| compound | system | functional | remark | impurity-induced excess boundary resistance (resistance × area) [fΩ m²] | Sharvin-corrected specific resistance [fΩ m²] | mean reflection coefficient for electrons [%] | specific Landauer conductance (per unit area) [×10¹⁵ S/m²] |
|---|---|---|---|---|---|---|---|
| Mg at the Σ11 (113)[1-10] symmetric tilt grain boundary in fcc Al | substituting for Al, 7.56 solute atoms per nm² | LAK + Landauer transport | the same calculation in r2SCAN missed its lab check on pure metals' clean boundaries; may not be converged | 0.128 | 0.489 | 40.8 | 0.8339 |
| Sc segregated to the Σ3 (112)[1-10] coherent twin STGB in body-centred cubic Mo | on Mo sites, solute coverage 8.22 atoms/nm² | LAK + Landauer transport | the same calculation in r2SCAN missed its lab check on pure metals' clean boundaries; the solute hardly binds there; the solute's site lies off the boundary plane; the solute changed the boundary's structure; may not be converged | 0.474 | 1.15 | 57.0 | 0.4957 |
| O segregated to the Σ3 (112)[1-10] coherent twin STGB in body-centred cubic W | interstitial dopant, areal concentration 1.36×10¹⁸ m⁻² | PBEsol + spin-orbit coupling + Landauer transport | the same calculation in r2SCAN missed its lab check on pure metals' clean boundaries; the functionals differ widely on the added resistance; may not be converged | 0.050 | 1.24 | 49.2 | 0.3970 |
| Mg-decorated Σ9 (114)[1-10] symmetric tilt grain boundary in fcc Rh | on Rh sites, solute coverage 0.82 atoms/nm² | LAK + Landauer transport | the same calculation in r2SCAN missed its lab check on pure metals' clean boundaries; may not be converged | 0.047 | 0.446 | 51.6 | 1.157 |
| Co at the Σ5(001) twist GB in fcc Ir | on Ir sites, solute coverage 1.35 atoms/nm² | r2SCAN + Landauer transport | this method missed its lab check on pure metals' clean boundaries; what a magnetic solute adds depends strongly on the functional; the functionals differ on the solute's moment; may not be converged | 0.040 | 0.644 | 56.6 | 0.8795 |
| Ti substituting for Si at the (011) twin boundary in MnP-type NiSi | 1.51 solute atoms per nm² | PBEsol + Landauer transport | the same calculation in r2SCAN missed its lab check on pure metals' clean boundaries; the solute hardly binds there; the solute's site lies off the boundary plane; may not be converged | 0.060 | 1.84 | 51.2 | 0.2781 |
| Mo-for-Ti substitution at the (131) twin boundary of C54-TiSi2 | coverage of 2.74 solute atoms per nm², with c the longest axis and a the shortest | r2SCAN + Landauer transport | this method missed its lab check on pure metals' clean boundaries; the solute hardly binds there; the solute's site lies off the boundary plane; may not be converged | 0.73 | 2.67 | 62.5 | 0.2338 |
| CsCl-type RuAl Σ3 (111)[1-10] symmetric tilt boundary with Sn replacing Al | solute coverage 3.24 atoms/nm² | LAK + Landauer transport | the same calculation in r2SCAN missed its lab check on pure metals' clean boundaries; may not be converged | -0.4 | 1.13 | 61.0 | 0.5401 |
| Ta replacing Al at the (211) twin in θ-phase CuAl2 | solute coverage 1.36 atoms/nm² | LAK + Landauer transport | the same calculation in r2SCAN missed its lab check on pure metals' clean boundaries; may include another fault beside the boundary; may not be converged | 0.12 | 1.07 | 49.9 | 0.4673 |
| Mo at the (11-21)[1-100] symmetric tilt grain boundary in hcp Ru | substituting for Ru, 1.19 solute atoms per nm² | LAK + Landauer transport | the same calculation in r2SCAN missed its lab check on pure metals' clean boundaries; may not be converged | 0.033 | 0.430 | 40.3 | 0.9367 |
| Σ5 (310) symmetric tilt grain boundary about the [001] axis in L12 Al3Sc, with Mg substituting for Sc | solute coverage 0.95 atoms/nm² | PBEsol + Landauer transport | the same calculation in r2SCAN missed its lab check on pure metals' clean boundaries; may not be converged | -0.050 | 1.71 | 49.9 | 0.2914 |
| Al substituting for Co at the Σ9 (221)[1-10] symmetric tilt grain boundary of fluorite CoSi2 | solute coverage 0.79 atoms/nm² | LAK + Landauer transport | the same calculation in r2SCAN missed its lab check on pure metals' clean boundaries; may not be converged | -0.2 | 1.85 | 59.9 | 0.3235 |